DFT results

[PBEsol] trigonal GeSnO4 in P312: formation energy = -1.50 eV/atom
[PET-OMat-S (machine-learned potential)] orthorhombic Ni2CuAg in Amm2: formation energy = 0.18 eV/atom
[PBEsol] Pt2AlCu9 in P4/mmm: formation energy = -0.15 eV/atom
[r²SCAN] trigonal ZrW2MoN4 in P3m1: formation energy = -0.62 eV/atom
[PET-OMat-S (machine-learned potential)] monoclinic RuIrCo2 in C2/m: formation energy = 0.10 eV/atom
[PET-OMAD-S (machine-learned potential)] TiVGa5 in Pmc21: formation energy = -0.33 eV/atom
[PET-MAD-S 1.6+D3(BJ) (machine-learned potential)] Ga3PAs2 in P3m1, P3m1 order with 33% unlike pairs: formation energy = -0.45 eV/atom
[PBEsol] rhombohedral AgLi7O4 in R-3m (remark: doubtful: it includes the strain energy of another functional's geometry): formation energy = -1.42 eV/atom